Within r2SCAN on r2SCAN+rVV10 geometries, a free-standing (100) slab of nonpolar orthorhombic (Pbcn) ZrO2 with 6 cation layers (Miller indices referred to a 5.0 × 5.6 × 5.2 Å cell, under -1.5% biaxial strain, clean surfaces) (remark: not checked against measurements) is found to have an excess energy of the equally strained parent bulk over the zero-strain bulk monoclinic polymorph (P21/c) of 134.7 meV per cation.
Within r2SCAN+rVV10, a freestanding (111)-oriented Hf0.5Zr0.5O2 thin film 5 cation layers thick, cut from the ferroelectric orthorhombic Pca2_1 phase (bare slab strained biaxially to +3%, with c as the polar axis and Hf planes alternating with Zr planes) (remark: not checked against measurements) is found to have an excess energy of the equally strained parent bulk over the zero-strain bulk monoclinic polymorph (P21/c) of 100.4 meV per cation and a vacuum-level shift on going from the negatively to the positively polarised face of -0.53 eV.
the 5-cation-layer free-standing R3 HfO2(111) slab (indexed on a 5.1 × 5.1 × 5.1 Å cell, at +1.5% biaxial strain, bare, faces named by its polarization as cut) was studied in r2SCAN on r2SCAN+rVV10 geometries (remark: not checked against measurements), where its excess energy of the equally strained parent bulk over the zero-strain bulk monoclinic polymorph (P21/c) equals 215.0 meV per cation.